Simulation summary

Rh6RuNi (space group P4/mmm, #123) / DFT-r2SCAN / DOS at the Fermi level 1.04 per eV per atom
YAgS2O8 (space group P2_1/m, #11) / DFT-r2SCAN / rigidity modulus 14.3 GPa / Young's modulus 39.0 GPa / Poisson's ratio 0.36 / crystal density 4.04 g/cm^3 / hydrostatic bulk modulus 39.1 GPa / elastic anisotropy index Aᵁ 5.6